{"compound": "Mg2GeSe4", "space_group": "Fd-3m", "method": "optB88-vdW", "theoretical energy band gap [eV]": 0.0, "experiment": "Mg2GeSe4 (orthorhombic, Pnma): band gap = 2.02 eV (single crystal)"}
{"compound": "Zn2Ge2AsP2Sb", "space_group": "P1", "method": "DFT-PBEsol", "volume per atom [A^3/atom]": 22}
{"compound": "Mn3Pb3Se5Te", "space_group": "P3m1", "method": "DFT (r2SCAN)", "D_calc [g/cc]": 7.122, "⟨d_NN⟩ [Å]": 2.877, "unit-cell edge length a [Å]": 4.124, "unit-cell edge length c [Å]": 20.72, "mean Mn-site bond distance (CN = 6) [Å]": 2.810}
{"compound": "Cs2KYBr6", "space_group": "P4/mmm", "system": "P4/mmm order with 67% unlike pairs", "method": "DFT-PBEsol", "relative energy E_rel (reference: Fm-3m ordering) [meV per atom]": 44.58}